Simulation summary

formula & symmetry & system & method & remark & result \\
\hline
ordered Mg0.75Cd0.25Te & P-43m, no. 215 & Pd substituting for Mg (Pd_Mg), alloy with an ordered atomic arrangement & DD-RSH-CAM & - & ZPL energy for electron capture by the 0 charge state 1.96 eV; relaxation energy E_rel (electron capture, initial charge 0) 0.26 eV; average phonon energy ⟨ħω⟩ for electron trapping at a defect of charge 0 22 meV; Huang–Rhys factor S (lower bound, electron capture, q = 0) 11.8; classical ΔEb for nonradiative electron capture at charge 0 2.72 eV; emission peak energy for radiative electron capture in charge state 0 1.69 eV \\
α-gallium sesquioxide & R-3c, no. 167 & vanadium substituting for Ga & HSE06 & this method missed its lab check on levels & E_ZPL (hole capture, initial charge 0) 2.64 eV; relaxation energy for hole capture in charge state 0 1.10 eV; average phonon energy ⟨ħω⟩ for hole trapping at a defect of charge 0 72 meV; lower-bound Huang-Rhys factor for capture of a hole by the defect with charge 0 15.3; classical barrier for nonradiative hole capture in charge state 0 0.54 eV; peak emission energy Eem for hole capture at charge 0 (if radiative) 1.54 eV \\